First-principles data

r²SCAN gives Ba2 O6 Pb1 Zr1 (C2/m) a mean bond length between the Ba site and its 8 nearest neighbours of 2.927 Å.